Computed values

unsupported 8-cation-layer HfO<sub>2</sub> (100) slab cleaved from the tetragonal P42/nmc phase, reference cell for hkl: 3.6 × 3.6 × 5.2 Å, adsorbate loading per face: 4 H<sub>2</sub>O per 37 Å² / r2SCAN+rVV10 (remark: not checked against measurements; it may have no barrier to the lower form; some molecules are loosely bound and turn easily; sensitive to the arrangement of H; only metastable) / mean cation Bader charge in cation layer 1 (counted from the face with the higher vacuum level) 2.68 e / mean cation Bader charge in cation layer 2 (counted from the face with the higher vacuum level) 2.68 e / mean cation Bader charge in cation layer 3 (counted from the face with the higher vacuum level) 2.68 e / mean cation Bader charge in cation layer 4 (counted from the face with the higher vacuum level) 2.67 e / mean cation Bader charge in cation layer 5 (counted from the face with the higher vacuum level) 2.68 e / mean cation Bader charge in cation layer 6 (counted from the face with the higher vacuum level) 2.67 e